Computed values

| Crystal | Functional | Remark | Adatom–N bond length (shortest) at the lowest-barrier diffusion transition state [Å] | Adatom z coordinate at the saddle point of the easiest hop, with the clean surface's topmost atom at z = 0 [Å] | Atoms-in-molecules (AIM) charge at the saddle point of the minimum-barrier hop [e] | Size of the adatom's Hirshfeld spin moment at the activated state of the easiest hop [μ_B] |
|---|---|---|---|---|---|---|
| one adsorbed Re atom on the bare (10-10) surface of GaN | r2SCAN+rVV10 | a lower site may have been missed | 1.83 | 1.72 | 0.34 | 2.65 |